| Formula | Space group | Method | Remark | Enthalpy of formation [eV/atom] | measured |
|---|---|---|---|---|---|
| CaO | F-43m | SCAN | - | -3.02 | CaO (cubic, Fm-3m): formation enthalpy = -635.1 kJ/mol (298 K) |
| AuIn2 | P4/mmm | SevenNet-l3i5 (machine-learned potential) | - | -0.13 | AuIn2 (Fm-3m): formation enthalpy = -18 kcal/mol (298.15 K) |
| Sn4SSe2Te | P4mm | DFT (PBEsol) | - | -0.38 | - |
| YCsO2 | P6_3/mmc | DFT (r2SCAN) | - | -2.68 | - |
| LuCN2F | Cmcm | DFT (PBEsol) | - | -1.67 | - |
| AgGa2Zn5 | I4/mmm | DFT (PBEsol) | - | 0.03 | - |
| InGa6P7 | I-4m2 | BEEF-vdW | - | -0.39 | - |
| Sc4Bi3Te | Cmmm | DFT (PBEsol) | - | -0.86 | - |
| MgZnGe2As4 | I-4 | r2SCAN+SOC | - | -0.29 | - |
| Ge3Sn3C2 | Cm | AM05 | doubtful: it includes the strain energy of another functional's geometry | 0.59 | - |
| ordered Hg0.5Zn0.5S | Cm | DFT-LDA | - | -0.61 | - |
| MnCr7 | I4/mmm | DFT (PBEsol) | doubtful | 0.01 | - |
| CoNi2IrAl4 | Pmmm | r2SCAN+rVV10 | - | -0.73 | - |
| YNiAs | P63/mmc | hybrid DFT (HSE06) | - | -1.25 | - |
| ScIr2Ga4 | R-3m | hybrid DFT (HSE06) | - | -0.75 | - |
| Mg4ZnS2Te3 | Imm2 | BEEF-vdW | - | -1.00 | - |